First-principles data

With r2SCAN+rVV10 with HSE06 band edges, we obtain for Ca2SiO4(110) with a MgCN2(01-12) overlayer, coincidence cell 2 a valence band lineup (MgCN2 measured from Ca2SiO4) of -2.07 eV and a conduction band lineup (MgCN2 measured from Ca2SiO4) of -2.97 eV.
Calculations on Pnma Ca2Ge(011) on I-42d CuGaS2(110) with r2SCAN+rVV10 with HSE06 band edges yield a valence band lineup (Ca2Ge measured from CuGaS2) of 1.65 eV and a conduction band lineup (Ca2Ge measured from CuGaS2) of 0.160 eV.